Computed values

* InZr$_3$ (I4/mmm): r2SCAN field gradient Vzz (In) 2.86 ×10²¹ V/m², field gradient's asymmetry (In) 0.00, quadrupole coupling size (In) 53.4 MHz, highest NQR line (In) 8.91 MHz
* Br$_5$ClRb$_2$Ti (I4mm): r2SCAN+rVV10 field gradient Vzz (Rb) 0.57 ×10²¹ V/m², field gradient's asymmetry (Rb) 0.08, quadrupole coupling size (Rb) 1.85 MHz, highest NQR line (Rb) 0.926 MHz, field gradient Vzz (Ti) -1.25 ×10²¹ V/m², field gradient's asymmetry (Ti) 0.00
* Co$_3$Y$_2$ (Immm): r2SCAN field gradient Vzz (Y) -6.76 ×10²¹ V/m², field gradient's asymmetry (Y) 0.97
* CoMo$_2$Rh (Pmmm): r2SCAN field gradient Vzz (Mo) 1.00 ×10²¹ V/m², field gradient's asymmetry (Mo) 0.08, quadrupole coupling size (Mo) 0.531 MHz, highest NQR line (Mo) 0.159 MHz, field gradient Vzz (Co) 2.28 ×10²¹ V/m², field gradient's asymmetry (Co) 0.18
* LuO$_6$SbSn (P312): r2SCAN field gradient Vzz (Lu) -1.61 ×10²¹ V/m², field gradient's asymmetry (Lu) 0.00, quadrupole coupling size (Lu) 136 MHz, highest NQR line (Lu) 29.1 MHz, field gradient Vzz (Sn) 5.91 ×10²¹ V/m², field gradient's asymmetry (Sn) 0.00
* La2SeF4 (P42/mnm): r2SCAN field gradient Vzz (La) 6.35 ×10²¹ V/m², field gradient's asymmetry (La) 0.87, quadrupole coupling size (La) 31.6 MHz, highest NQR line (La) 6.22 MHz, field gradient Vzz (Se) 3.95 ×10²¹ V/m², field gradient's asymmetry (Se) 0.05
* AgPdF4 (P21/c): r2SCAN field gradient Vzz (Ag) 5.86 ×10²¹ V/m², field gradient's asymmetry (Ag) 0.88
* Ni$_9$P$_5$Sr (P6$_3$/mmc): r2SCAN field gradient Vzz (Sr) -1.03 ×10²¹ V/m², field gradient's asymmetry (Sr) 0.00, quadrupole coupling size (Sr) 7.63 MHz, highest NQR line (Sr) 1.27 MHz
* AgFe$_2$Y$_5$ (I4/mcm): r2SCAN field gradient Vzz (Fe) -4.03 ×10²¹ V/m², field gradient's asymmetry (Fe) 0.73, field gradient Vzz (Ag) 5.42 ×10²¹ V/m², field gradient's asymmetry (Ag) 0.01
* Al$_2$FeMn (I4/mmm): r2SCAN field gradient Vzz (Mn) 5.26 ×10²¹ V/m², field gradient's asymmetry (Mn) 0.00, quadrupole coupling size (Mn) 42.0 MHz, highest NQR line (Mn) 12.6 MHz, field gradient Vzz (Fe) 2.18 ×10²¹ V/m², field gradient's asymmetry (Fe) 0.00
* At$_2$Ba$_4$BiSb (P2/m): r2SCAN+rVV10 field gradient Vzz (Bi) 11.1 ×10²¹ V/m², field gradient's asymmetry (Bi) 0.07, quadrupole coupling size (Bi) 113 MHz, highest NQR line (Bi) 18.8 MHz, field gradient Vzz (Sb) 4.82 ×10²¹ V/m², field gradient's asymmetry (Sb) 0.07
* LaP$_2$Se$_6$Tl (P2$_1$/c): r2SCAN+rVV10 field gradient Vzz (Tl) 6.25 ×10²¹ V/m², field gradient's asymmetry (Tl) 0.40, field gradient Vzz (La) 3.01 ×10²¹ V/m², field gradient's asymmetry (La) 0.69, quadrupole coupling size (La) 15.0 MHz, highest NQR line (La) 3.06 MHz
* Al$_2$C$_2$NbTi$_3$ (P3m1): r2SCAN field gradient Vzz (Nb) 3.33 ×10²¹ V/m², field gradient's asymmetry (Nb) 0.00, quadrupole coupling size (Nb) 25.8 MHz, highest NQR line (Nb) 4.30 MHz
* S$_3$SnTl (P-1): r2SCAN+rVV10 field gradient Vzz (Tl) -3.00 ×10²¹ V/m², field gradient's asymmetry (Tl) 0.76, field gradient Vzz (Sn) -3.48 ×10²¹ V/m², field gradient's asymmetry (Sn) 0.60
* Cu$_3$Sc (Pm-3n): r2SCAN field gradient Vzz (Sc) 0.00 ×10²¹ V/m², field gradient Vzz (Cu) -3.34 ×10²¹ V/m², field gradient's asymmetry (Cu) 0.00, quadrupole coupling size (Cu) 17.7 MHz, highest NQR line (Cu) 8.87 MHz
* InSnSr$_2$ (P4/mmm): r2SCAN field gradient Vzz (Sr) -1.26 ×10²¹ V/m², field gradient's asymmetry (Sr) 0.60, quadrupole coupling size (Sr) 9.27 MHz, highest NQR line (Sr) 1.50 MHz, field gradient Vzz (In) -5.13 ×10²¹ V/m², field gradient's asymmetry (In) 0.00
* CoF$_6$Na$_2$Tl$_2$ (C2/m): r2SCAN+U field gradient Vzz (Co) 9.12 ×10²¹ V/m², field gradient's asymmetry (Co) 0.31, quadrupole coupling size (Co) 92.6 MHz, highest NQR line (Co) 19.7 MHz
* Mg2Au2Al3 (C2/m): r2SCAN field gradient Vzz (Mg) -1.13 ×10²¹ V/m², field gradient's asymmetry (Mg) 0.63, quadrupole coupling size (Mg) 5.45 MHz, highest NQR line (Mg) 1.53 MHz
* Ca2PaRh2 (C2/c): r2SCAN field gradient Vzz (Ca) -3.02 ×10²¹ V/m², field gradient's asymmetry (Ca) 0.53, quadrupole coupling size (Ca) 2.98 MHz, highest NQR line (Ca) 0.620 MHz, field gradient Vzz (Rh) 10.2 ×10²¹ V/m², field gradient's asymmetry (Rh) 0.83
* AuBa$_3$Cu (C2/m): r2SCAN+rVV10 field gradient Vzz (Cu) -4.50 ×10²¹ V/m², field gradient's asymmetry (Cu) 0.74, quadrupole coupling size (Cu) 23.9 MHz, highest NQR line (Cu) 13.0 MHz
* S$_2$SnTi (R-3m): r2SCAN field gradient Vzz (Ti) -2.77 ×10²¹ V/m², field gradient's asymmetry (Ti) 0.00, quadrupole coupling size (Ti) 16.5 MHz, highest NQR line (Ti) 3.55 MHz, field gradient Vzz (Sn) 15.5 ×10²¹ V/m², field gradient's asymmetry (Sn) 0.00
* Sr8Mn2PtN8 (C2/m): r2SCAN field gradient Vzz (Mn) -1.71 ×10²¹ V/m², field gradient's asymmetry (Mn) 0.21, quadrupole coupling size (Mn) 13.7 MHz, highest NQR line (Mn) 4.06 MHz
* Cr$_2$Cs$_3$KO$_8$ (P-3m1): r2SCAN field gradient Vzz (K) -1.36 ×10²¹ V/m², field gradient's asymmetry (K) 0.00, quadrupole coupling size (K) 1.99 MHz, highest NQR line (K) 0.993 MHz, field gradient Vzz (Cr) -1.03 ×10²¹ V/m², field gradient's asymmetry (Cr) 0.00
* BiS$_2$Zr (R-3m): r2SCAN field gradient Vzz (Bi) 69.5 ×10²¹ V/m², field gradient's asymmetry (Bi) 0.00, quadrupole coupling size (Bi) 709 MHz, highest NQR line (Bi) 118 MHz, field gradient Vzz (Zr) -4.27 ×10²¹ V/m², field gradient's asymmetry (Zr) 0.00